Simulation summary

formula & symmetry & theory & magnetization M [μB per atom] \\
\hline
Ba$_3$CeTiS$_6$ & #167 & r2SCAN+rVV10 & 0.09 \\
Tl2US2F2 & No. 12 & r2SCAN+rVV10 & 0.29 \\
Ti$_3$Zn$_2$Al$_2$ & #71 & r2SCAN meta-GGA & 0.00 \\
CeCoSi$_2$ & #63 & r2SCAN meta-GGA & 0.00 \\
Rb$_4$BiPu$_3$O$_{12}$ & #2 & r2SCAN+U & 0.15 \\
RbPuO(AsO$_4$) & #15 & r2SCAN+U & 0.50 \\
Ac$_6$BiO$_{12}$ & #148 & r2SCAN meta-GGA & 0.05 \\
Co$_3$Sn$_5$Ge & #12 & r2SCAN meta-GGA & 0.21 \\
Ti$_4$NbZn$_3$ & #47 & r2SCAN meta-GGA & 0.00 \\
Na$_4$Bi$_3$MnSe$_8$ & #166 & r2SCAN+rVV10 & 0.25 \\
YbPd(CO$_3$)$_2$ & #2 & r2SCAN meta-GGA & 0.00 \\
Cs$_3$HgMn$_2$Br$_9$ & #160 & r2SCAN+U+rVV10 & 0.00 \\